Simulation summary

Task: estimate the PET-OMAD-S (machine-learned potential) result for CuAg3 in Pmm2, #25.
Answer: bulk modulus B_0 123 GPa

Task: estimate the HISS result for CrRb3O3F3 in R3, #146.
Answer: bulk modulus B_0 31 GPa

Experimentally, ZnSiO3 (ilmenite) has a bulk modulus of 216 GPa (K' assumed 4, static compression XRD).
Task: estimate the GGA-PBEsol result for ZnSiO3 in R32, #155.
Answer: bulk modulus B_0 230 GPa

Task: estimate the GGA-PBEsol result for RuW2Ta2 in C2/m, #12.
Answer: bulk modulus B_0 274 GPa

Q: What does SevenNet-l3i5 (machine-learned potential) give for Ca2SnGeTe4 in P2/m?
A: The bulk modulus B_0 is 38 GPa.

Task: estimate the HISS result for Ca2PtNiGe2 in P-4m2.
Answer: bulk modulus B_0 66 GPa

Task: estimate the HSE06 result for Lu2IrNi3 in R-3m.
Answer: bulk modulus B_0 155 GPa

Q: What does PET-MAD-S 1.6 (machine-learned potential) give for AuV5 in Cmmm, #65?
A: The bulk modulus B_0 is 173 GPa.